DFT results

ZnPbCl6, 2D slab; HSE06@PBE; conduction band minimum below the vacuum level: 5.98 eV
corundum-type In2O3, +3% biaxial strain in the (0001) plane; PBEsol; avg. in-plane stress (+ = tension): 8.758 GPa